Simulation summary

AuSn, (10-10) surface slab, ≈8 Å thick, Sn → Pd substitution at the outermost Sn sites by GGA-PBEsol => nearest-neighbour separation between a substitutional atom and the host film 2.789 Å
LiI, (001) surface slab, ≈15 Å thick, Li → Cu substitution at the outermost Li sites by GGA-PBEsol (remark: doubtful) => nearest-neighbour separation between a substitutional atom and the host film 2.566 Å
Nb2As3P, (010) film, about 8 Å thick (on the ordered crystal's own axes), with Sb for the outermost As by GGA-PBEsol (remark: doubtful: the cells may differ in a second way, such as a distortion that only some of them made, so their differences needn't come from the stated change) => nearest-neighbour separation between a substitutional atom and the host film 2.560 Å
Au, (110) surface slab, ≈9 Å thick, Au → Ag substitution at the outermost Au sites by GGA-PBEsol => nearest-neighbour separation between a substitutional atom and the host film 2.802 Å
Si3H, freestanding sheet, F substituted for the outermost H atoms by GGA-PBEsol (remark: doubtful) => nearest-neighbour separation between a substitutional atom and the host film 1.609 Å